r2SCAN molecular dynamics run on Si3N4, N recoil, one simulation in a 182-atom β-Si3N4 cell at 0 K, 20.6 eV transferred to an atom outside the threefold axes with 3 bonds to Si, momentum directed along [0.1 -0.05 -0.05 1], 38° from the direction of a bonded neighbour, Si atom at forward distance 1.4 Å and lateral offset 1.1 Å finished: displacement of the primary knock-on atom from its lattice site at 292.77 fs = 3.65 Å